Simulation summary

Within PBE+D3(BJ), SnPtSe$_4$ (C2/m, no. 12) is found to have a cell length a of 12.73 Å, a cell parameter along the b axis of 3.812 Å, a lattice constant c of 6.580 Å, a crystallographic density D$_x$ of 7.613 g/cm³, a ⟨d$_{NN}$⟩ of 2.564 Å and a β angle of the conventional unit cell of 120.6 degrees. YHf (C2/m) was studied in PBE (remark: doubtful: it includes the strain energy of another functional's geometry), where its enthalpy of mixing ΔH$_{mix}$ with respect to pure P63/mmc yttrium and P63/mmc hafnium equals 160.7 meV per atom. Within SevenNet-l3i5 (machine-learned potential), a (110)-oriented rock-salt HfC surface (8.2-Å-thick slab) is found to have an E$_{surf}$ of 3.19 J m⁻². Measurements on HfC (phase not stated) find a mean surface energy of 2.13 J/m² (1723 K, multiphase equilibrium). Within AM05, SeS$_3$ (Im$\bar{3}$m, no. 229) is found to have a V/N of 17.8 Å3/atom. ordered HfSn$_{0.5}$Si$_{0.5}$O$_4$ (I$\bar{4}$m2, no. 119) was studied in HSE06@PBE, where its theoretical largest E$_g$ near the Fermi energy equals 5.318 eV and its theoretical E$_{LUMO}$ − E$_{HOMO}$ equals 5.318 eV. Within CHGNet 0.3.0 (machine-learned potential), GaSb-I is found to have a V/N of 30.0 Å3/atom. Within PBE, Mo substituting for Hf (site 2 of 2) in Hf3ZrC4 (R-3m) (1 in 12) is found to have a cell length a of 3.282 Å, a lattice constant c of 32.16 Å, an avg. dopant–NN distance (6 neighbors) of 2.264 Å and a relative change in volume per atom of -1.360 %. Within PW91, the (11-20) surface of PbSnSTe (R3m) (4.3 Å film) is found to have a theoretical E$_g$^dir of 1.354 eV. A nitrogen substitutional on oxygen (next to 2 Ca and 2 Zn) in CaZn$_3$O$_4$ (Amm2, no. 38) (N doping level: 25%) was studied in SCAN, where its total spin magnetic moment of the cell equals 1 μB and its highest spin moment of any atom equals 0.310 μB. The neutral hydrogen interstitial in ordered Sn$_{0.5}$Ge$_{0.25}$Si$_{0.25}$O$_2$ (Cmmm, no. 65) (relative to the pure elements, supercell of 24 atoms) was studied in SCAN (remark: doubtful: it includes the strain energy of another functional's geometry), where its defect formation enthalpy ΔH$_f$ equals 1.03 eV. Hf3Si3P8 (Imm2) was studied in LDA, where its cell length a equals 7.072 Å, its cell parameter along the b axis equals 7.509 Å and its lattice constant c equals 10.02 Å. Within PBE, a (001)-oriented ZrSi2-type HfSi$_2$ surface (5.5-Å-thick slab) is found to have a density of states within about 0.2 eV of the Fermi energy of 0.478 states/eV per atom. The (010) surface of HfTiO4 (P21/m) (7.3 Å film) was studied in PBE, where its ⟨d$_{NN}$⟩ equals 1.880 Å, its geometric slab thickness excluding atomic radii equals 6.401 Å and its shortest interatomic contact equals 1.794 Å. CdNiCl$_4$ (C2/m, no. 12) was studied in r²SCAN+rVV10, where its theoretical band gap E$_g$ equals 2.48 eV. The (001) surface of AuO2 (I41/amd) (4.7 Å film) was studied in r2SCAN (remark: doubtful: it includes the strain energy of another functional's geometry), where its E$_{surf}$ equals 1.56 J m⁻². Within PBE, a neutral tin interstitial in ordered Sn$_{0.25}$Si$_{0.75}$ (Pmma, no. 51) (supercell of 32 atoms) is found to have a largest displacement magnitude among host-lattice atoms of 2.210 Å. GeCSi$_6$ (Cm, no. 8) was studied in SCAN (remark: doubtful: it includes the strain energy of another functional's geometry), where its mixing enthalpy with respect to Cm GeSi$_3$ and Cm CSi$_3$ equals 130.8 meV per atom. a (100)-oriented In$_3$P$_2$Sb surface (I$\bar{4}$m2, no. 119) (4.3-Å-thick slab) was studied in LDA, where its electron affinity (EA) equals 4.00 eV. Within SevenNet-l3i5 (machine-learned potential), a (110)-oriented ZrSiO$_4$ surface (F$\bar{4}$3m, no. 216) (11.7-Å-thick slab) is found to have an E$_{surf}$ of 1.33 J m⁻². Within PBE, a neutral vacant nitrogen site (next to 4 Mo and 2 W) in ordered W$_{0.5}$Mo$_{0.5}$N (Cmce, no. 64) (supercell of 32 atoms) is found to have a density of states within about 0.4 eV of the Fermi energy of 0.410 states/eV per atom. a (101)-oriented CoNiSi$_4$ surface (P4/mmm, no. 123) (9.3-Å-thick slab) was studied in LDA, where its E$_{vac}$ − E$_F$ equals 5.15 eV. Within r²SCAN+SOC, a (101)-oriented Th$_2$Ag surface (I4/mcm, no. 140) (11.3-Å-thick slab) is found to have an E$_{vac}$ − E$_F$ of 3.27 eV. Within PBE+D3(BJ), a 2D sheet of VSnS$_4$ (C2/m, no. 12) (1L) is found to have a ⟨d$_{NN}$⟩ of 2.415 Å, a vertical distance between the top and bottom atoms of 2.893 Å, a cell length a of 3.432 Å and a cell parameter along the b axis of 6.228 Å. Within MACE-MPA-0 (machine-learned potential), the (10-10) surface of Ni2In3 (P-3m1) (3.8 Å film) is found to have an E$_{surf}$ of 1.06 J m⁻². a (100)-oriented MgFeF$_4$ surface (Cmmm, no. 65) (10.0-Å-thick slab) was studied in PBE, where its E$_{vac}$ − E$_F$ equals 5.43 eV. a (001)-oriented IrCoGe$_2$ surface (P2$_1$, no. 4) (14.4-Å-thick slab) was studied in PBEsol, where its E$_{surf}$ equals 1.39 J m⁻². ordered Sn$_{2.5}$Ge$_{0.5}$N$_4$ (Pm, no. 6) was studied in MS2 (remark: doubtful: it includes the strain energy of another functional's geometry), where its mixing enthalpy with respect to P63/m Sn$_3$N$_4$ and P63/m Ge$_3$N$_4$ equals 25.35 meV per atom. Within PBEsol+D3(BJ), ordered Ge$_{0.5}$Si$_{0.5}$O$_2$ (Cmmm, no. 65) is found to have a theoretical E$_g$^dir of 2.846 eV. Within vdW-DF, a substitutional niobium dopant in fcc Cu (1/27 substitution) is found to have a density of states within about 0.4 eV of the Fermi energy of 0.430 states/eV per atom. a (100)-oriented ordered Ge$_{0.75}$Si$_{0.25}$ surface (P$\bar{4}$m2, no. 115) (hydrogen-terminated film, 13.9 Å thick) was studied in HSE03, where its theoretical E$_g$^dir equals 1.329 eV. Within r2SCAN, V$_3$Bi$_2$ (R$\bar{3}$m, no. 166) is found to have an E$_f$ of 0.12 eV atom⁻¹. Within PET-MAD-S 1.6+D3(BJ) (machine-learned potential), a 2D sheet of ordered Hf$_{0.5}$Zr$_{0.5}$S$_{1.5}$Se$_{0.5}$ (Pm, no. 6) (2-layer) is found to have an energy of cleavage of 0.35 J m⁻².